Within r2SCAN, cleavage along a (001) plane doped with Fe at Mo sites in tetragonal MoSi$_{2}$ (molybdenum disilicide) (space group #139) (C11b, Fe areal density 2.44 atoms/nm², i.e. 1 per 4 primitive cells of the cleavage plane, no net charge, cleavage between layers separated by 1.33 Å, symmetric Si termination) is found to have a rigid-body separation energy E$_{sep}$ at a crack opening of 0.25 Å of 0.379 J m⁻², a rigid-body separation energy E$_{sep}$ at a crack opening of 0.45 Å of 0.978 J m⁻², a rigid-body separation energy E$_{sep}$ at a crack opening of 0.56 Å of 1.341 J m⁻², a rigid-body separation energy E$_{sep}$ at a crack opening of 0.65 Å of 1.638 J m⁻², a rigid-body separation energy E$_{sep}$ at a crack opening of 0.9 Å of 2.417 J m⁻² and a rigid-body separation energy E$_{sep}$ at a crack opening of 1.4 Å of 3.568 J m⁻².